Simulation summary

Task: estimate the Meep, on r2SCAN result for HgTh<sub>2</sub>N<sub>2</sub> (space group I4/mmm).
Answer: wire-grid polarizer extinction ratio at 365 nm 17.3 dB and WGP transmission T (λ = 365 nm) 71 %

Q: What does r2SCAN+rVV10 give for alpha-LiBi(100)?
A: The work function Φ is 3.93 eV.

Task: estimate the r²SCAN result for DyFe4Be (20-21) (space group P6/mmm).
Answer: surface energy σ 2.05 J/m2

In the lab, Ca5Ga2As6 (Pbam) shows a density of 4.218 g/cm³ (orthorhombic, X-ray density).
Task: estimate the r2SCAN+rVV10 result for Ca5Ga2As6 (space group Pbam).
Answer: ρ 4.28 g/cm³, E<sub>compound</sub> − E<sub>competing</sub> phases -20 meV atom⁻¹ and cohesive energy (E<sub>coh</sub>) 3.87 eV per atom

Task: estimate the r2SCAN+rVV10 result for CaB2C6 (space group P6/mmm) (temperature: 300) (remark: without scattering by electrons; metallic, and in good metals electrons carry most of the heat; the lattice part leaves out scattering by electrons, so may be too high).
Answer: lattice thermal conductivity along the most conductive direction at room temperature (BTE, r2SCAN) 104.12 W m⁻¹ K⁻¹, κ<sub>L</sub> (avg., isotopically pure, 300 K, r2SCAN-BTE) 83.79 W m⁻¹ K⁻¹, lattice thermal conductivity along the a axis at room temperature from the Boltzmann transport equation with r2SCAN 104.12 W m⁻¹ K⁻¹, r2SCAN lattice thermal conductivity κ<sub>L</sub> in the b direction at room temperature from the phonon Boltzmann equation 104.12 W m⁻¹ K⁻¹ and κ<sub>L</sub>,c(300 K) from DFT (r2SCAN) + phonon BTE 18.94 W m⁻¹ K⁻¹

Task: estimate the Meep, on r2SCAN with the gap of HSE06 result for terbium scandate (space group Pnma).
Answer: wire-grid polarizer extinction ratio at 193 nm 1.2 dB and WGP transmission T (λ = 193 nm) 85 %

Task: estimate the r²SCAN result for dicobalt boride(101) (space group I4/mcm).
Answer: work function Φ 4.41 eV

Task: estimate the r²SCAN result for Zr4Rh7Ge6 (space group Im-3m).
Answer: ρ 9.32 g/cm³, E<sub>compound</sub> − E<sub>competing</sub> phases -31 meV atom⁻¹, cohesive energy (E<sub>coh</sub>) 5.86 eV per atom and N(E<sub>F</sub>) 0.31 per eV per atom

Task: estimate the r2SCAN, harmonic result for K3BS3 (space group P21/c).
Answer: softest optical mode frequency at the Γ point (r2SCAN, negative for an unstable mode) 29 cm-1, highest q = 0 phonon frequency from the analytic part of the r2SCAN dynamical matrix 834 cm-1, lowest cell-doubling phonon frequency (r2SCAN, negative if imaginary) 13 cm-1, largest imaginary phonon frequency (r2SCAN, given as negative, 0 if none) 0 cm-1, ω<sub>max</sub> (r2SCAN) 842 cm-1 and centre of gravity of the r²SCAN vibrational density of states 225 cm-1

Task: estimate the PBE0 result for CuFeO<sub>3</sub> (space group R-3).
Answer: computed energy band gap 2.55 eV

Task: estimate the r2SCAN+rVV10 result for Er<sub>3</sub>AlC<sub>3</sub> (space group Pmma) (remark: 4f moments left out).
Answer: total magnetic moment per atom 0.00 μ_B/atom

Q: What does r2SCAN+rVV10 give for Cs<sub>2</sub>HgSbBr<sub>6</sub> (space group Fm-3m)?
A: The total magnetic moment per atom is 0.00 μ_B/atom.

Task: estimate the r²SCAN result for Ni<sub>4</sub>SnGe<sub>3</sub> (space group Imm2).
Answer: ρ 8.19 g/cm³, E<sub>compound</sub> − E<sub>competing</sub> phases 32 meV atom⁻¹, cohesive energy (E<sub>coh</sub>) 4.41 eV per atom and N(E<sub>F</sub>) 0.47 per eV per atom

Q: What does r²SCAN give for MgPt<sub>2</sub>Zn<sub>4</sub> (space group P4<sub>2</sub>/mnm)?
A: The formation energy per atom is -0.46 eV per atom.

Q: What does Boltzmann equation in PET-OMat, on a structure that the potential relaxed and DFT didn't give for Ho<sub>3</sub>GaO<sub>6</sub> (space group R-3) (temperature: 300)?
A: The isotropic average of the lattice thermal conductivity κ<sub>l</sub> at room temperature from MLP-based BTE calculations is 6.86 W m⁻¹ K⁻¹, the MLIP-BTE lattice thermal conductivity κ<sub>L</sub> in the best-conducting direction at room temperature is 7.14 W m⁻¹ K⁻¹, the smallest eigenvalue of κ<sub>lat</sub> (ML potential, phonon BTE, T = 300 K) is 6.29 W m⁻¹ K⁻¹, the lattice thermal conductivity anisotropy ratio κ<sub>max</sub>/κ<sub>min</sub> at room temperature (BTE, machine-learned potential) is 1.14, the mean phonon thermal conductivity κ<sub>ph</sub> at room temperature for isotopically pure material (Boltzmann transport, machine-learned force field) is 6.86 W m⁻¹ K⁻¹ and the mean frequency-normalised phonon linewidth at room temperature from MLIP-based Boltzmann transport is 2.49 %.

Q: What does HSE06 give for CaFeO<sub>2</sub> (space group P-42<sub>1</sub>m)?
A: The computed smallest direct gap is 2.48 eV.

Task: estimate the r²SCAN result for PrGeSi (space group I41md).
Answer: intermediate-to-maximum principal plasma frequency ratio 0.84, solar absorption efficiency of a flat surface 34 %, luminous transmittance in daylight (10 nm film) 24 %, Q<sub>LSP</sub> (−ε′/ε″) at 633 nm 0.51, reflectance at 633 nm 65 % and ΔR between polarizations at 633 nm 7 points

Q: What does r2SCAN with the coupling to phonons give for Sc<sub>5</sub>CN<sub>4</sub> (space group I4/m)?
A: The Sommerfeld coefficient γ (r2SCAN, SOC-corrected where applicable) is 8.12 mJ/(mol K²).

Task: estimate the isotropic Eliashberg theory in r2SCAN result for Ta2Al4C5 (space group R-3m).
Answer: T<sub>c</sub> (isotropic Migdal–Eliashberg) 8.0 K

Q: What does r2SCAN+rVV10 give for TmTaO4 (space group P2/c)?
A: The mean atomic volume is 11.8 Å3/atom.

Task: estimate the r²SCAN result for TaNb<sub>2</sub>VTe<sub>8</sub> (space group R3m).
Answer: B<sub>0</sub> 25 GPa

Task: estimate the r²SCAN result for TiNb<sub>4</sub>Mo<sub>3</sub> (space group Pmmm).
Answer: r2SCAN resistivity of a square wire of width 8 nm at room temperature 21.1 micro-ohm cm

Task: estimate the r²SCAN result for Pm<sub>2</sub>Ag(102) (space group P4/mmm).
Answer: surface energy σ 1.00 J/m2

Task: estimate the r²SCAN result for Y<sub>3</sub>In<sub>5</sub>O<sub>12</sub> (space group Ia-3d).
Answer: splitting between the lowest and next conduction bands at the conduction band minimum 2.14 eV, closest approach in energy of the top valence band to the next lower band around the VBM 0.00 eV, m<sub>h</sub>* along the lightest direction 4.84 m0, maximum eigenvalue of the hole effective-mass tensor 4.84 m0, absolute VBM offset between spin channels 0.00 eV and energy separation to the next band at the valence band maximum 0.00 eV

Task: estimate the r2SCAN+rVV10 result for Sc<sub>2</sub>Ni<sub>2</sub>In(211) (space group P4/mbm) (spin-unpolarized).
Answer: surface energy σ 1.66 J/m2

Task: estimate the HSE06+D3 result for CdZnGe<sub>2</sub>As<sub>4</sub> (space group I-4).
Answer: computed smallest direct gap 0.96 eV, computed band gap with SOC 0.87 eV, ρ 5.61 g/cm³ and E<sub>compound</sub> − E<sub>competing</sub> phases 8 meV atom⁻¹

Task: estimate the time-dependent r2SCAN result for Ru2O5 (space group C2/c).
Answer: main peak position of the TDDFT energy-loss function 30.1 eV

Q: What does r²SCAN give for Ba<sub>2</sub>MoO<sub>4</sub> (space group I4/mmm)?
A: The total magnetic moment per atom is 0.00 μ_B/atom.

Q: What does r²SCAN give for Ba3MgO (space group Pm-3m)?
A: The ρ is 4.28 g/cm³, the cohesive energy (E<sub>coh</sub>) is 3.26 eV per atom and the N(E<sub>F</sub>) is 0.44 per eV per atom.

Task: estimate the HSE06 result for In2MoO6 (space group P321).
Answer: computed smallest direct gap 3.39 eV

Task: estimate the r2SCAN+rVV10 result for PtInGe (space group F-43m).
Answer: total magnetic moment per atom 0.00 μ_B/atom

Task: estimate the ensemble Monte Carlo (on r2SCAN's valleys corrected by HSE06) result for delafossite cuprous aluminate (space group R-3m).
Answer: electron drift velocity reduction from E<sub>peak</sub> to 2E_peak 30 %, peak electron drift velocity 1.63 10⁷ cm/s, electric field to reach 90% of the maximum electron drift velocity 190 kV/cm, longitudinal electron mobility (∥ E, Monte Carlo) 300 cm2/V·s, electric field at peak electron drift velocity 320 kV/cm and ensemble-averaged electron energy at a field strength of 300 kV/cm 0.124 eV